First-principles data

Calculations on the band of the Al-O stretch of O bonded to Al and Ga (mixed with the Ga-O stretch of O bonded to Al and Ga; one mode per cell) at the reacting site after the step AlMe2* → AlMe* + Me* (earlier: AlMe3 monomer dissociates at its bond to Me) on bare amorphous InGaZnO4 (in-plane cell area of 1.2 nm²) with r2SCAN+rVV10 (remark: one small patch, and a learned potential made the glass; the product may have lower forms) yield a mean length of the stretching bonds of 1.690 Å, a Cartesian force constant between the bond's two atoms (along the bond) of 24.4 eV/Å² and a share of the named motion in the band of 71 %.